DFT results

crystal; space group; functional; ΔE_f [eV per atom]
SbTi6V; Amm2; DFT-r2SCAN; -0.2
C6H14CuO8; P2_1/c; r2SCAN+rVV10; -0.7
Al2Fe3La; P6/mmm; DFT-r2SCAN; -0.1
In2NbZr; P4/mmm; DFT-r2SCAN; -0.2
KNF6; R-3m; DFT-r2SCAN; -0.8
SrCeCu2Si2; P-3m1; DFT-r2SCAN; -0.5
Zr5CuBi3; P63/mcm; DFT-r2SCAN; -0.5
F6LiRbRh; P312; DFT-r2SCAN; -2.4
NbO8P2Yb; C2/m; DFT-r2SCAN; -2.8
NaBa4B10O18ClF2; P21/c; DFT-r2SCAN; -2.9
WTe2I; Pmmn; r2SCAN+rVV10; -0.1
Sc2Si4Y; Immm; DFT-r2SCAN; -0.8